We ran r²SCAN+D4 on BPH2F6 in P21/m and found that its density is 2.28 g/cm³.
When Be2FeP2O8 in C2 is calculated with r²SCAN+U, the density is 3.21 g/cm³ and the energy above competing phases is 31 meV/atom.